When the gas-phase ligand exchange YCp3 + AlCl3 → YCp2Cl + AlCpCl2 is calculated with ωB97X-D3(BJ), the ΔS_r(T = 298 K, P = 1 bar) is 59.2 J/(mol K) and the ΔZPE_rxn is -1.2 kJ/mol.

We ran HSE06 ΔSCF on r²SCAN+rVV10 geometries on a surface F atom (bonded to Si, and to Ti of the adsorbate; 0.1 Å above the adsorbate-free surface's top heavy atom) beside intact adsorbed Ti(NMe2)4 on F–Si(100)(2×1) with one Si–F bond per dimer atom (coverage = 0.85/nm2) (remark: its lab check passed, but had no case like this; partly dissociated, with a bond stretched by over 18%; at best metastable, as a reacted form is lower) and found that its E_B(F 1s) (adsorbate-free surface E_vac = 0, calibrated to one experimental line) is 690.73 eV.

When Ag on Zn's site next to F on O's site in wurtzite ZnO (P63mc) (charge +1, spin 1/2, about Cs symmetry, nucleus: Zn with 4 O at 1.96 to 1.99 Å, 3.25 Å from the atom with the most spin, mean of 2 alike) is calculated with DD-PBE0 on HSE06 geometries (remark: the isotropic part lacks core polarization), the isotropic hyperfine coupling constant of ⁶⁷Zn is -4.99 MHz and the b(⁶⁷Zn) (hyperfine convention A∥ = a + 2b) is -0.43 MHz.

We ran HSE06 ΔSCF on r²SCAN geometries on an In atom (neighbours O at 2.07, 2.07, 2.12 and 2.17 Å; H at 1.88 Å; nearest metal In at 3.14 Å; 1.88 Å from the defect) at an O vacancy holding one H (charge +1; as H on metal; the missing O was bonded to 3 In; nearest metals In at 2.1 Å, In at 2.2 Å, In at 2.5 Å, Zn at 3.1 Å and Zn at 3.1 Å) in amorphous In-Zn oxide (In:Zn = 2:1) (remark: not checked against measurements; a learned potential made the glass; without the cell's charged background, about 0.2 eV higher per unit of positive charge) and found that its In 3d BE shift vs. mean In BE of the defect-free film is -0.04 eV.

We ran RPBE on S GB diffusion in fcc Ir (along the Σ3(112)[1-10] STGB) (remark: the same calculation in r2SCAN missed its lab check) and found that its activation enthalpy of diffusion in the [1-10] direction, including any defect formation enthalpy is 1.17 eV, its activation enthalpy of diffusion in the [11-1] direction, including any defect formation enthalpy is 2.19 eV, its activation energy in the easiest direction minus the bulk value is -1.46 eV and its Q_gb,min − Q_bulk + E_seg is -2.51 eV.

When interstitial H at the perfect screw dislocation in cubic SiC (silicon carbide) (F-43m) (Burgers vector 1/2⟨110⟩, line along ⟨110⟩, core structure: glide set, reconstructed with a double period, one defect per 12.3 Å of line) is calculated with dielectric-dependent r²SCAN hybrid on r²SCAN geometries (remark: the same calculation in r2SCAN missed its lab check in Si), the binding energy to the dislocation in charge state +1 (positive = attractive) is 2.19 eV.

When Bi on Ti's site in amorphous Ru50Ti50 (mean over sites) is calculated with RPBE on r²SCAN geometries (remark: the same calculation in r2SCAN missed its lab check; a learned potential made the glass; only 1 site gave a value; sites were chosen for an easy hop of the host's atom), the Q − Q_self for the vacancy hop, with Ti as the self-diffusing atom (barrier difference less binding) is -1.04 eV.

We ran HSE06 ΔSCF on r²SCAN+rVV10 geometries on an O atom (in O3; bonded to 2 O) of reacted O3 (turned into CH3O3 (with CH3 from the slab, on Si)) on amorphous SiO2 with 2.1 OSiMe3 and 2.1 OH per nm² (coverage 0.69 per nm²) (remark: its lab check passed, but had no case like this; one small patch, and a learned potential made the glass; the surface is metastable, as it has a lower form; other products may be lower; less sure, as electrons probably drifted into a level that the hole pulls down) and found that its E_B(O 1s) (adsorbate-free surface E_vac = 0, calibrated to one experimental line) is 539.78 eV and its O 1s binding energy shift relative to the substrate peak is 2.24 eV.

When an O atom (bonded to 1 In, 2 Ga and 1 Zn; to 1 In and 2 Ga without the defect; 3.83 Å from the defect) at an O vacancy holding one H (charge -1; as H on metal; the missing O was bonded to 1 In and 2 Ga; nearest metals In at 1.7 Å, Ga at 1.9 Å, Ga at 1.9 Å, Ga at 3.2 Å and Ga at 3.6 Å) in amorphous In-Ga-Zn oxide (In:Ga:Zn = 1:4:1) is calculated with r2SCAN meta-GGA (remark: not checked against measurements; a learned potential made the glass; metals trap two of the electrons, and in HSE06 such forms are almost never as stable as charge +1; without the cell's charged background, about 0.2 eV higher per unit of positive charge; with the core hole its sign may differ), the initial-state chemical shift of the O 1s binding energy from its mean in the defect-free film is -0.06 eV and the initial-state oxygen 1s core-electron binding energy minus that of the same atom without the defect is 0.29 eV.

We ran DD-PBE0 on r²SCAN geometries on an extra Co atom in amorphous ZrO2 (charge +2, Fermi level at mid-gap, mean over cells' lowest sites) (remark: not checked against measurements; a learned potential made the glass) and found that its incorporation energy relative to an isolated Co atom is -4.89 eV.

When the band of the Al-O stretch of OH2 bonded to Al (mixed with the motion of the slab's own bonds; 3 modes per cell) on OH/H2O-terminated AlN(0001) (3:1 ratio, all surface Al atoms capped) (1.0 nm² supercell) is calculated with DFT (PBEsol) (remark: the slab has an unscreened polarization field), the harmonic band position averaged over modes with intensities as weights is 605 cm⁻¹.

We ran CCSD(T)//ωB97X-D3(BJ) on the splitting of a free MoO2Cl2(OH2) molecule into neutral MoOCl2(OH2) and O fragments (remark: not checked against measurements; some of this molecule's thresholds have a large triples correction) and found that its bond dissociation energy (BDE) at 0 K is 5.81 eV.